Calculated properties

formula & space group & method & calculated band-gap energy [eV] \\
\hline
Mg2HfTiN4 & C2 & r2SCAN+rVV10 & 1.22 \\
MgIn4ON4 & Cmc2_1 & hybrid DFT (HSE06) & 0.96 \\
Cd3S2Cl2 & R-3m & hybrid DFT (HSE06) & 2.29 \\
Co7AuAs16O48 & C2/m & r2SCAN+U & 0.95 \\